formula & symmetry & case & method & remark & net spin moment of the cell [μB] & largest spin moment on one atom [μB] \\
\hline
Sr$_{3}$InRhO$_{6}$ & R$\bar{3}$c & substitutional Ru on the Rh site, 1 in 4 & WC & - & 1 & 0.691 \\
1T-HfS2 & P-3m1 & Gd substituting for Hf, 1 in 9 & HISS & doubtful & 6.25 & 6.974 \\
RbLiTe & P4/nmm & substitutional Ba on the Rb site, 1 in 16 & r2SCAN & doubtful: the moment doesn't fit the electron count, so bands are partly filled on this k-mesh & 0.750 & 0.204 \\
KCuHfS$_{3}$ & Cmcm & substitutional Nb on the Hf site, 1 in 6 & EV93 & - & 0.999 & 0.721 \\